First-principles data

Compound & Symmetry & Case & Method & Remark & Result \\
\hline
HfSiO4 & I41/amd & B on Si's site next to P on Si's site, charge -1, spin 1/2, about C1 symmetry, nucleus: O with 1 P at 1.60 Å and 2 Hf at 2.21 to 2.28 Å, 1.6 Å from the atom with the most spin & HSE & this charge is never the stable one & site-projected net spin of p character (PAW sphere) 0.014 electrons \\
entrance-channel complex of the gas-phase Nb(CH3)2Cl3 + Al(CH3)3 → Nb(CH3)3Cl2 + Al(CH3)2Cl exchange reaction & - & singlet & ωB97X-D3(BJ) & - & r_Al–Cl (bond formed during the reaction) 2.60 Å; Al–Cl Mayer BO (bond made in the reaction) 0.26 \\